Calculated properties

monoclinic hafnium oxide (P2₁/c) by optB86b-vdW → average electron effective mass 1.44 mₑ
orthorhombic titanium dioxide (TiO₂) (Pnma) by DFT (PBEsol) (remark: doubtful) → average electron effective mass 2.11 mₑ; vs lab value: TiO2 (anatase, I41/amd): electron mass = 1 m_e (approximate)
cubic perovskite AlBiO₃, under 10 GPa by DFT (PBE) → average electron effective mass 0.19 mₑ
KLiTaNbO6 (R3) by DFT (LDA) → average electron effective mass 0.83 mₑ
trigonal Cd1 Mg2 Se4 Zn1 (P3m1) by BLYP+D3(BJ) → average electron effective mass 0.14 mₑ
SnAl2HfO6 (P4/mmm) by r²SCAN+rVV10 → average electron effective mass 0.53 mₑ
tetragonal Al2 Ga4 P3 Sb3 (P-4m2), cell parameters taken from Ga₄Al₂P₃As₃ by DFT (PBE) → average electron effective mass 0.15 mₑ
Mg5ZnO6 (C2/m), -1% biaxial strain in the (001) plane by AM05 → average electron effective mass 0.32 mₑ
orthorhombic Lu3 Nb1 O7 (Cmcm), cell parameters taken from La₃NbO₇ by DFT (PBE) (remark: doubtful) → average electron effective mass 1.02 mₑ
trigonal B2 Cl8 Mg1 (P-3m1) by PBEsol+D3(BJ) → average electron effective mass 0.74 mₑ
tetragonal Ge1 O8 Si1 Sn1 Ti1 (I-4m2), under 10 GPa by revTPSS → average electron effective mass 0.46 mₑ
trigonal Bi4 Sn1 Te7 (P-3m1), +3.6% equibiaxial strain in (0001), other strain components zero by vdW-DF-C09 (remark: doubtful: the gap is so narrow that the bands may be inverted) → average electron effective mass 0.12 mₑ